Calculated properties

ScCrCo$_2$Sb$_2$ (Pmn2$_1$) | DFT (r2SCAN) | field gradient Vzz (Sc) -0.29 ×10²¹ V/m² | field gradient's asymmetry (Sc) 0.24 | quadrupole coupling size (Sc) 1.54 MHz | highest NQR line (Sc) 0.327 MHz | field gradient Vzz (Cr) 0.71 ×10²¹ V/m² | field gradient's asymmetry (Cr) 0.57
La$_8$IrAg$_2$ (C2/m) | DFT (r2SCAN) | formation energy -0.26 eV/atom
K$_2$Ga$_2$Sb$_2$O$_7$ (P$\bar{3}$m1) | DFT (r2SCAN) | field gradient Vzz (K) 0.91 ×10²¹ V/m² | field gradient's asymmetry (K) 0.00 | quadrupole coupling size (K) 1.32 MHz | highest NQR line (K) 0.661 MHz | field gradient Vzz (Ga) -1.00 ×10²¹ V/m² | field gradient's asymmetry (Ga) 0.00
tetragonal BaNi$_2$P$_4$ | DFT (r2SCAN) | mean Bader charge (Ba) 1.37 e | mean Bader charge (Ni) 0.04 e | mean Bader charge (P) -0.37 e
ReTe2Cl4 (I-4) | r2SCAN+rVV10 | mean Bader charge (Re) 0.60 e | mean Bader charge (Te) 0.71 e | mean Bader charge (Cl) -0.51 e
Tb$_6$Co$_2$Ga (Immm) | DFT (r2SCAN) | formation energy -0.25 eV/atom
C$_6$H$_2$KN$_3$O$_7$ (P2$_1$/m) | r2SCAN+rVV10 | gap slope with pressure -91.7 meV/GPa | calculated gap slope with log volume 1.81 eV | calculated least direct gap slope with log volume 2.19 eV | hydrostatic bulk modulus 19.7 GPa
Y$_4$Ga$_2$N (I4/mmm) | DFT (r2SCAN) | electrons per atom (filled shells, N 2p) 4.1 | band centre from the Fermi level (filled shells, N 2p) -3.48 eV
Ba$_2$AmB$_6$O$_{12}$ (R$\bar{3}$) | DFT (r2SCAN) | electron effective mass 0.55 m_e
YAgOS (Pcca) | DFT (r2SCAN) | distance to the next valence band 0.01 eV
PdGa$_2$Br$_4$Cl$_4$ (C2/m) | r2SCAN+rVV10 | hole mass (at 11° from [10−1]) 6.1 m_e | hole mass (at 21° from [101]) 19 m_e | hole mass (along b) 31 m_e
PdPt$_2$Bi$_4$ (C2/m) | r2SCAN+rVV10 | elastic constant (C11) 125 GPa | elastic constant (C12) 63.8 GPa | elastic constant (C13) 53.3 GPa | elastic constant (C22) 126 GPa | elastic constant (C23) 69.3 GPa | elastic constant (C33) 106 GPa
Pa(SO$_4$)$_3$ (P6$_3$/m) | hybrid DFT (HSE06) | calculated band gap 0.00 eV
W$_2$RuB$_2$ (P4/mnc) | DFT (r2SCAN) | reflectance (450 nm) 54 % | reflectance (550 nm) 61 % | reflectance (633 nm) 66 % | reflectance (650 nm) 66 %
Sr$_2$ZnSbS$_5$ (Cmc2$_1$), 121Sb Mössbauer spectrum | DFT (r2SCAN) | isomer shift against InSb (Sb) -3.95 mm/s | quadrupole coupling (Sb) 3.20 mm/s | field gradient Vzz (Sb) -7.29 ×10²¹ V/m² | field gradient's asymmetry (Sb) 0.03
Nb$_5$VRu$_2$ (I4/mmm) | DFT (r2SCAN) | interband ε2 (0.5 eV) 90 | interband ε2 (0.75 eV) 65 | interband ε2 (1 eV) 47 | interband ε2 (1.25 eV) 42 | interband ε2 (1.5 eV) 48 | interband ε2 (2 eV) 40